DFT results

HSE run on MgTl2SiSe4 (I-42m) finished: mean atomic volume = 27.2 Å^3/atom
DFT-LDA run on TiCu8 (I4/mmm), Mn substituting for Cu (next to 10 Cu and 2 Ti), 1 in 24 finished: D(E) averaged from about 0.4 eV below to about 0.4 eV above EF = 0.667 states/eV per atom, spin polarization ratio near the Fermi energy = -13.46 %, largest local magnetic moment (spin contribution) = 2.383 μ_B
mBEEF run on SrMgO2 (P3121) finished: mean atomic volume = 15.4 Å^3/atom
r²SCAN run on ScPd2AgGa2 (No. 164) finished: cell length a = 4.398 Å, length of lattice vector c = 5.859 Å, volumetric mass density = 8.546 g/cc, average nearest-neighbor distance = 2.663 Å, shortest interatomic distance d_min = 2.539 Å